Calculated properties

Ni in Fm-3m, solute Cd on the (111) surface, unreconstructed, with the B step (close-packed, with a triangular microfacet), on the vicinal (332) surface with terraces 11.3 Å wide, one Cd per 7.3 Å of step, with Cd in place of a top-layer Ni atom at the step's foot
functional: r²SCAN+rVV10 on rescaled PBEsol geometries
magnetic moment of Cd: 0.0 μB

4H-SiC(0001), with one H on each top Si atom, after adsorbing 12.2 O per nm², reaction O(g) → O(surface), A = 0.98 nm² per surface cell
functional: HSE06//r²SCAN+rVV10
remark: r2SCAN+rVV10 missed its lab check on metals; a rebuilt layer, which a real surface needn't reach; on the hexagonally stacked one of this polytype's two terraces
mean reaction energy (from zero up to this coverage): -6.99 eV

gas-phase reaction CH3C(CH2)CCH → CH2CCCH + CH3
functional: rev-vdW-DF2//PBE0-D3(BJ)
reaction enthalpy at 298 K: 354.6 kJ/mol

Cl-loss channel forming HfClBr⁻ in DEA to gaseous HfCl2Br
functional: B2GP-PLYP-D3(BJ)//ωB97X-D3(BJ)
remark: not checked against measurements
thermochemical threshold energy at 0 K: 3.81 eV

wurtzite GaN in P63mc, Au on Ga's site, in its lowest form at each charge
functional: DD-r²SCAN
remark: not checked against measurements
transition level above valence band (+1/0): 1.12 eV
pressure coefficient of the transition level's height above the valence band (+1/0): -1 meV/GPa
pressure coefficient of the transition level's depth below the conduction band (+1/0): 39 meV/GPa

H2PO4⁻ attack on an Al(OH)2(H2O)-NHAl(OH)2(H2O) cluster representing AlN with Al–N bond rupture in aqueous medium, 3 additional explicit H₂O, etchant at 1 mol L⁻¹, path starting with binding of the new group at the metal center
functional: ωB97M-V/SMD//B3LYP-D4
remark: this method missed its lab check; includes the metal's uptake of water; the metal may hold too few waters; forms with a further bridge, which can be much lower, were left out
Gibbs energy of the reactant complex relative to the separated reactants (25 °C): -19.4 kJ/mol
Gibbs energy of the first transition state relative to the separated reactants (Al-O forms, 25 °C): 5.2 kJ/mol
Gibbs energy of the intermediate relative to the separated reactants (with the bond whole and a new group other than water on the metal, 25 °C): -40.9 kJ/mol
Gibbs energy of the second transition state relative to the separated reactants (Al-N breaks, 25 °C): 3.1 kJ/mol
Gibbs energy of the product complex relative to the separated reactants (25 °C): -75.1 kJ/mol

reaction MnI(CO)(g) + e⁻ → MnI(g) + CO⁺(g) + 2e⁻
functional: ωB97M-V//ωB97X-D3(BJ)
remark: not checked against measurements; unsure, as CCSD(T) disagrees
thermochemical threshold energy at 0 K: 14.86 eV

bare TiN(100) surface, C atom (bonded to 3 H and Al, and to Ti of the surface; one of 2 alike) of intact adsorbed AlMe3, 0.86 nm⁻² coverage
functional: r²SCAN ΔSCF on r²SCAN+rVV10 geometries
remark: not checked against measurements; the hole is probably overscreened in this small cell
core-level C 1s binding-energy shift (relative to C bonded to 3 H and Al in gaseous AlMe3, after adding the adsorbate-free surface's work function): -2.30 eV
final-state (screening) part of the C 1s shift (relative to C bonded to 3 H and Al in gaseous AlMe3, after adding the adsorbate-free surface's work function): -2.16 eV